Simulation summary

rhombohedral Ti5Al2C3(0001) on top of cubic Al(111) / r2SCAN+rVV10 / W_sep 3.62 J m⁻² / closest atomic contact across the interface 2.64 Å / contact potential difference Φ(film) − Φ(substrate) 0.701 eV
cubic SrF2(110) on top of tetragonal AgInS2(110) / r2SCAN+rVV10 / W_sep 0.734 J m⁻² / closest atomic contact across the interface 2.13 Å / interface dipole -1.80 eV
cubic CaF2(110) on top of cubic Si(110), fit 4 / r2SCAN+rVV10 / W_sep 0.645 J m⁻² / closest atomic contact across the interface 1.72 Å / interface dipole -2.79 eV
hexagonal Hf(0001) on top of hexagonal Zr(0001), fit 3 / r2SCAN+rVV10 / W_sep 3.68 J m⁻² / closest atomic contact across the interface 2.87 Å / contact potential difference Φ(film) − Φ(substrate) 0.160 eV
orthorhombic Zn2SnO4(101) [spinel (111)] on top of tetragonal TaBO4(100) / r2SCAN+rVV10 / W_sep 1.10 J m⁻² / closest atomic contact across the interface 1.92 Å / interface dipole -1.13 eV
cubic TiTc(100) on top of hexagonal AuSn(10-11) / r2SCAN+rVV10 / W_sep 3.86 J m⁻² / closest atomic contact across the interface 2.69 Å / contact potential difference Φ(film) − Φ(substrate) -0.126 eV
Pb(111) on VN(001) (rock salt structure) / r2SCAN+rVV10 / W_sep 0.860 J m⁻² / adhesion energy Wad (capped at twice the metal's surface energy) 0.859 J m⁻² / wetting angle 32.3 ° / interlayer distance at the interface 2.79 Å
tetragonal IrO2(100) on top of cubic Si(110) / r2SCAN+rVV10 (remark: this method failed a lab check: work of separation) / W_sep 4.08 J m⁻²